* pseudomorphic Mo/Ti(0001), 2 monolayers: r2SCAN+rVV10 (remark: the slab's magnetism may be an artefact) Φ 4.42 eV, nearest-neighbor distance from the first layer to substrate Ti 2.65 angstrom, magnitude of the Hirshfeld spin population N↑ − N↓ per atom in the top layer 0.00 Bohr magnetons, d-band center (ε_d) of the topmost layer relative to E_F -0.13 eV
* gaseous AlBr2(OMe2), name: dibromo(dimethyl ether)aluminium: ωB97M-V//ωB97X-D3(BJ) (remark: not checked against measurements) electron affinity (adiabatic) 1.83 eV
* uncovered (111) face of iridium, Cl atom (in Cl3OW; bonded to W) of reacted WOCl4 (split into Cl3OW (on Ir) and Cl (on Ir)), coverage 0.98 per nm²: r2SCAN on r2SCAN+rVV10 geometries (remark: other products may be lower; a charge-transfer final state, so the main line may lie higher) Bader charge on core-ionised Cl, counting the hole's positive charge 0.04 e, Bader electrons gained by the adsorbate upon core-hole creation (overestimates the charge transfer) 0.82
* amorphous Ga-Zn oxide (Ga:Zn = 5:1), O atom (bonded to 2 Ga and 1 Zn; 3.67 Å from the defect) at an O vacancy (charge 0; the missing O was bonded to 3 Ga; nearest metals Ga at 1.5 Å, Ga at 1.6 Å, Ga at 2.2 Å, Ga at 3.4 Å and Ga at 3.7 Å): LAK on r2SCAN geometries (remark: such values missed their lab check; a learned potential made the glass) oxygen-17 quadrupolar coupling C_Q 5.58 MHz
* gas-phase dissociation HNsBu2 → CH3CH2CH(CH3)NH + CH3CHCH2CH3, parent molecule: di-sec-butylamine: r2SCAN-D4//ωB97X-D3(BJ) (remark: not checked against measurements) bond dissociation energy at 0 K 3.00 eV
* Cu on Ru(0001)-supported pseudomorphic bilayer Al (one adatom): r2SCAN+rVV10 (remark: the adatom is metastable, as it's lower once it enters or rearranges the surface; the added element's arrangement is assumed) shortest interatomic distance to Al at the equilibrium adsorption site (lowest in energy) 2.36 angstrom, adsorption height at the most stable site, measured from the clean surface's topmost atom 1.69 angstrom, magnitude of the adatom's Hirshfeld magnetic moment (spin only) at the lowest-energy site 0.00 Bohr magnetons
* a-InGaZnO (In:Ga:Zn = 1:3:6), Ga atom (bonded to 4 O; to 5 O without the defect; 2.40 Å from the defect) at an O vacancy holding one H (charge -1; as H on metal; the missing O was bonded to 2 Ga and 1 Zn; nearest metals Ga at 1.8 Å, Zn at 2.0 Å, Ga at 2.4 Å, Zn at 2.5 Å and Zn at 3.1 Å): DFT-r2SCAN (remark: such values missed their lab check; a learned potential made the glass; it may ionize in a larger cell; metals trap two of the electrons, and in HSE06 such forms are almost never as stable as charge +1) ⁷¹Ga C_Q 24.8 MHz, asymmetry parameter of the nuclear quadrupole interaction 0.87
* isolated Nb⁰–Cs⁰ atom pair, lowest electronic state found, head-on collision, by centre-of-mass energy: scalar-relativistic LDA (remark: not checked against measurements) minimum approach distance at an energy of 1 eV 2.172 angstrom, minimum approach distance at an energy of 3 eV 2.029 angstrom, minimum approach distance at an energy of 10 eV 1.805 angstrom, minimum approach distance at an energy of 30 eV 1.555 angstrom, minimum approach distance at an energy of 100 eV 1.255 angstrom, minimum approach distance at an energy of 300 eV 0.975 angstrom